Computed values

- Sc₃NiPd (space group P2₁/m, #11): DFT-r2SCAN reflectivity at 450 nm 39 %, reflectivity at 550 nm 48 %, reflectivity at 633 nm 52 %, reflectivity at 650 nm 53 %
- Zr₂Ir₂Sn (space group P4/mbm, #127): DFT-r2SCAN reflectivity at 450 nm 49 %, reflectivity at 550 nm 52 %, reflectivity at 633 nm 52 %, reflectivity at 650 nm 52 %
- YScAu₄Al₂ (space group R3̄m, #166): DFT-r2SCAN reflectivity at 450 nm 50 %, reflectivity at 550 nm 58 %, reflectivity at 633 nm 63 %, reflectivity at 650 nm 64 %
- BaSrIn₄ (space group P6̄m2, #187): DFT-r2SCAN reflectivity at 450 nm 60 %, reflectivity at 550 nm 65 %, reflectivity at 633 nm 69 %, reflectivity at 650 nm 70 %